| crystal | case | theory | result |
|---|---|---|---|
| [Ru(C2O4)2(OH)(H2O)]²⁻ anion in water | octahedral, doublet, ligand bound by 4 carboxyl O; ligand, in any protonation state: oxalate | B3LYP-D4/C-PCM with no outer waters | O–H distance for the bond involving the most positive hydrogen atom 0.972 Å; ZPVE 240.9 kJ/mol; coordination number of Ru 6 |
| aqueous [Bi(C10H12N2O8)(H2O)2]⁻ | dodecahedral, singlet, ligand bound by 2 amine N and 4 carboxyl O; ligand, in any protonation state: ethylenediaminetetraacetate | B3LYP-D4/C-PCM with no outer waters | O–H distance for the bond involving the most positive hydrogen atom 0.971 Å; ZPVE 743.3 kJ/mol; coordination number of Bi 8 |
| Hf(C2H3O2)2(H2O)4²⁺ (aq) | dodecahedral, singlet, ligand bound by 4 carboxyl O; ligand, in any protonation state: acetate | B3LYP-D4/C-PCM with no outer waters | O–H distance for the bond involving the most positive hydrogen atom 0.972 Å; ZPVE 524.9 kJ/mol; coordination number of Hf 8 |
| aqueous [B(H3SiO4)2(OH)] | trigonal planar, singlet, ligand bound by 2 O, protonated at O ×6; ligand, in any protonation state: silicate | B3LYP-D4/C-PCM with no outer waters | O–H distance for the bond involving the most positive hydrogen atom 0.970 Å; ZPVE 305.7 kJ/mol; coordination number of B 3 |
| Cr(CH3N5)(OH)2(H2O)3⁺ (aq) | octahedral, quartet, ligand bound by 1 ring N, protonated at ring N; ligand, in any protonation state: 5-aminotetrazolate | B3LYP-D4/C-PCM with no outer waters | O–H distance for the bond involving the most positive hydrogen atom 0.972 Å; ZPVE 438.1 kJ/mol; coordination number of Cr 6 |
| Rh(SO4)(H2O)5⁺ (aq) | octahedral, singlet, ligand bound by 1 sulfuryl O; ligand, in any protonation state: sulfate | B3LYP-D4/C-PCM with no outer waters | O–H distance for the bond involving the most positive hydrogen atom 0.975 Å; ZPVE 388.3 kJ/mol; coordination number of Rh 6 |
| aqueous [Sn(C3H4N2)2(H2O)2]²⁺ | distorted seesaw, singlet, ligand bound by 2 ring N, protonated at ring N ×2; ligand, in any protonation state: imidazole | B3LYP-D4/C-PCM with no outer waters | O–H distance for the bond involving the most positive hydrogen atom 0.972 Å; ZPVE 513.5 kJ/mol; coordination number of Sn 4 |
| aqueous species CeBr(H2O)8³⁺ | tricapped trigonal prismatic, singlet | B3LYP-D4/C-PCM with no outer waters | O–H distance for the bond involving the most positive hydrogen atom 0.972 Å; ZPVE 511.7 kJ/mol; coordination number of Ce 9 |
| aqueous-phase [Hf(C6H6NO6)(OH)(H2O)3] | dodecahedral, singlet, ligand bound by 1 amine N and 3 carboxyl O; ligand, in any protonation state: nitrilotriacetate | B3LYP-D4/C-PCM with no outer waters | O–H distance for the bond involving the most positive hydrogen atom 0.972 Å; ZPVE 576.1 kJ/mol; coordination number of Hf 8 |
| Fe(CN)2(H2O)4⁺ (aq) | octahedral, doublet, ligand bound by 2 C; ligand, in any protonation state: cyanide | B3LYP-D4/C-PCM with no outer waters | O–H distance for the bond involving the most positive hydrogen atom 0.973 Å; ZPVE 313.6 kJ/mol; coordination number of Fe 6 |
| [Y(C2H4O7P2)(H2O)4]- in aqueous media | capped trigonal prismatic, singlet, ligand bound by 3 phosphoryl O, protonated at alcohol O; ligand, in any protonation state: 1-hydroxyethane-1,1-diphosphonate | B3LYP-D4/C-PCM with no outer waters | O–H distance for the bond involving the most positive hydrogen atom 0.971 Å; ZPVE 474.0 kJ/mol; coordination number of Y 7 |
| aqueous-phase [Pt(C2H3O2)(OH)3(H2O)2] | octahedral, singlet, ligand bound by 1 carboxyl O; ligand, in any protonation state: acetate | B3LYP-D4/C-PCM with no outer waters | O–H distance for the bond involving the most positive hydrogen atom 0.975 Å; ZPVE 376.0 kJ/mol; coordination number of Pt 6 |